r2SCAN+U shifted to the HSE06 gap gives Na2CeCoF8 in P2/m, no. 10 a refractive index at 589 nm in a direction 42° from the a axis of 1.58, a n at 589 nm along the indicatrix axis 45° from the crystallographic c axis of 1.62 and a RI at 589 nm (along b) of 2.01.
r2SCAN+rVV10 shifted to the HSE06 gap predicts that RbYIn2Cl6 in R3, no. 146 has a refractive index for 589 nm light polarised normal to the c axis of 1.94 and a refractive index nc at 589 nm of 1.92.
r2SCAN+rVV10 shifted to the HSE06 gap gives NaAgZrTe3 in P21/m, no. 11 a RI at 589 nm (along b) of 3.63, a refractive index along the a axis at 589 nm of 3.67 and a refractive index n for 589 nm light polarised normal to (001) of 4.29.
r2SCAN shifted to the HSE06 gap predicts that BaBe2Ge2O7 in Pmn21, no. 31 has a refractive index along the a axis at 589 nm of 1.75, a RI at 589 nm (along b) of 1.78 and a refractive index nc at 589 nm of 1.76.
r2SCAN+rVV10 shifted to the HSE06 gap predicts that AlPSe4 in P-42c has a refractive index for 589 nm light polarised normal to the c axis of 2.57 and a refractive index nc at 589 nm of 2.54.
r2SCAN+rVV10 shifted to the HSE06 gap predicts that Cs2Tl2TeSe2 in C2/m, no. 12 has a refractive index along the a axis at 589 nm of 2.61, a RI at 589 nm (along b) of 2.83 and a refractive index n for 589 nm light polarised normal to (001) of 4.30.
r2SCAN shifted to the HSE06 gap gives NaLiGeF6 in P312 a refractive index for 589 nm light polarised normal to the c axis of 1.39 and a refractive index nc at 589 nm of 1.38.
r2SCAN shifted to the HSE06 gap predicts that HoZnPO in R-3m, no. 166 has a refractive index for 589 nm light polarised normal to the c axis of 2.98 and a refractive index nc at 589 nm of 3.00.
r2SCAN+U shifted to the HSE06 gap predicts that RaWF6 in C2/m has a refractive index at 589 nm in a direction 36° from the a axis of 1.61, a RI at 589 nm (along b) of 1.63 and a n at 589 nm along the indicatrix axis 48° from the crystallographic c axis of 1.66.
r2SCAN+U shifted to the HSE06 gap gives Sr2CeCrO6 in P21/c, no. 14 a refractive index at 589 nm in a direction 7° from the a axis of 2.28, a RI at 589 nm (along b) of 2.31 and a n (λ = 589 nm, E nearly ⊥ ab) of 2.41.
r2SCAN shifted to the HSE06 gap predicts that Bi8Ti4O21 in C2, no. 5 has a RI at 589 nm (along b) of 2.48, a refractive index at 589 nm for light polarized almost perpendicular to the bc plane of 2.50 and a n at 589 nm along the indicatrix axis 8° from the crystallographic c axis of 2.56.
r2SCAN+rVV10 shifted to the HSE06 gap gives Na3Ba3As2P in P-62m a refractive index for 589 nm light polarised normal to the c axis of 3.47 and a refractive index nc at 589 nm of 3.26.
r2SCAN+rVV10 shifted to the HSE06 gap gives ordered In0.5Al0.5S in C2/m, no. 12 a RI at 589 nm (along b) of 2.56, a refractive index nc at 589 nm of 2.79 and a n(589 nm) for E ⊥ bc of 3.23.
r2SCAN shifted to the HSE06 gap gives ternary skutterudite Ge3Ir2Se3 in R-3, no. 148 a refractive index for 589 nm light polarised normal to the c axis of 4.07 and a refractive index nc at 589 nm of 4.10.
r2SCAN shifted to the HSE06 gap gives Li4Ho3YS8 in R-3m, no. 166 a refractive index for 589 nm light polarised normal to the c axis of 2.48 and a refractive index nc at 589 nm of 2.36.
r2SCAN+U shifted to the HSE06 gap gives TlCuFeF6 in C2 a refractive index at 589 nm in a direction 42° from the a axis of 1.55, a RI at 589 nm (along b) of 1.60 and a n at 589 nm along the indicatrix axis 44° from the crystallographic c axis of 1.60.
r2SCAN shifted to the HSE06 gap gives Lu2MnO2Se2 in P-4m2, no. 115 a refractive index for 589 nm light polarised normal to the c axis of 2.61 and a refractive index nc at 589 nm of 2.49.
r2SCAN shifted to the HSE06 gap gives Li2PbSnSeS3 in Cm a refractive index at 589 nm in a direction 24° from the a axis of 2.76, a RI at 589 nm (along b) of 2.84 and a n at 589 nm along the indicatrix axis 16° from the crystallographic c axis of 2.89.
r2SCAN+U shifted to the HSE06 gap gives NaCr(CO3)(SO4) in P21 a RI at 589 nm (along b) of 1.58, a refractive index at 589 nm in a direction 15° from the a axis of 1.62 and a n at 589 nm along the indicatrix axis 17° from the crystallographic c axis of 1.76.
r2SCAN shifted to the HSE06 gap predicts that Ca2BeSi2O7 in P-421m, no. 113 has a refractive index for 589 nm light polarised normal to the c axis of 1.67 and a refractive index nc at 589 nm of 1.69. Measurements on it find a refractive index of 1.664 (gugiaite, at 589 nm, in the basal plane) and a refractive index of 1.672 (gugiaite, at 589 nm, along c).
r2SCAN+rVV10 shifted to the HSE06 gap gives GdInSe2 in R-3m, no. 166 a refractive index for 589 nm light polarised normal to the c axis of 3.35 and a refractive index nc at 589 nm of 3.72.
r2SCAN+U shifted to the HSE06 gap predicts that Na4CoRh3O8 in R-3m, no. 166 has a refractive index for 589 nm light polarised normal to the c axis of 2.50 and a refractive index nc at 589 nm of 2.12.
r2SCAN shifted to the HSE06 gap gives Ca2GeO4 in P21/c, no. 14 a n at 589 nm along the indicatrix axis 8° from the crystallographic c axis of 1.79, a refractive index at 589 nm for light polarized almost perpendicular to the bc plane of 1.81 and a RI at 589 nm (along b) of 1.81.
r2SCAN+rVV10 shifted to the HSE06 gap gives CsTlTiSe3 in C2/m a RI at 589 nm (along b) of 2.52, a refractive index at 589 nm in a direction 20° from the a axis of 2.55 and a n at 589 nm along the indicatrix axis 55° from the crystallographic c axis of 2.85.
r2SCAN+rVV10 shifted to the HSE06 gap gives K2NpPuSe4 in P2/m, no. 10 a n at 589 nm along the indicatrix axis 31° from the crystallographic c axis of 2.30, a refractive index at 589 nm in a direction 12° from the a axis of 2.89 and a RI at 589 nm (along b) of 2.82.
r2SCAN+rVV10 shifted to the HSE06 gap gives C14H14Br2NbO4 in C2/c a RI at 589 nm (along b) of 1.93, a refractive index at 589 nm in a direction 12° from the a axis of 1.99 and a n at 589 nm along the indicatrix axis 30° from the crystallographic c axis of 2.10.
r2SCAN shifted to the HSE06 gap predicts that Gd4Hf3O12 in P-1, no. 2 has a n at 589 nm along the indicatrix axis 42° from the crystallographic c axis of 2.01, a refractive index at 589 nm in a direction 36° from the a axis of 2.03 and a RI at 589 nm (vibration direction 31° from b) of 2.05.
r2SCAN shifted to the HSE06 gap gives Cs2Mo3O10 in C2/c a refractive index at 589 nm in a direction 16° from the a axis of 1.90, a RI at 589 nm (along b) of 1.92 and a n at 589 nm along the indicatrix axis 23° from the crystallographic c axis of 1.95.
r2SCAN shifted to the HSE06 gap predicts that Gd3AlCrS7 in P1, no. 1 has a n at 589 nm along the indicatrix axis 29° from the crystallographic c axis of 2.61, a RI at 589 nm (vibration direction 12° from b) of 2.66 and a refractive index at 589 nm in a direction 19° from the a axis of 3.00.
r2SCAN+U shifted to the HSE06 gap gives Sr2Ca6Mn7TiO24 in P1 a refractive index at 589 nm nearly normal to the ac plane of 2.91, a refractive index at 589 nm in a direction 12° from the a axis of 3.13 and a n at 589 nm along the indicatrix axis 13° from the crystallographic c axis of 3.15.
r2SCAN shifted to the HSE06 gap gives Cd2V2O7 in C2/m, no. 12 a refractive index at 589 nm in a direction 16° from the a axis of 2.08, a RI at 589 nm (along b) of 2.16 and a n at 589 nm along the indicatrix axis 30° from the crystallographic c axis of 2.18.
r2SCAN shifted to the HSE06 gap + spin-orbit coupling gives Cs2Sr2BiSb in P4mm, no. 99 a refractive index for 589 nm light polarised normal to the c axis of 3.21 and a refractive index nc at 589 nm of 3.26.